Simulation summary

monoclinic zirconium dioxide (space group P2<sub>1</sub>/c), F<sub>O</sub>–F<sub>i</sub> pair, charge +1, spin 1/2, on the O site with 3 Zr at a mean 2.09 Å, about C1 symmetry, nucleus: O with 1 F at 2.09 Å and 3 Zr at 2.16 to 2.29 Å, with the most spin by DFT-HSE06 => principal ¹⁷O hyperfine value (smallest in size) 72.4 MHz, principal ¹⁷O hyperfine value (middle in size) 72.8 MHz, principal ¹⁷O hyperfine value (largest in size) -294 MHz, core-polarization part of the isotropic ¹⁷O hyperfine coupling 105 MHz